Simulation summary

LDA run on cubic sodium lithium fluoride (NaLi₃F₄) (No. 221) finished: ΔE_mix vs. Fm3̄m LiF and Fm3̄m NaF = 83.95 meV per atom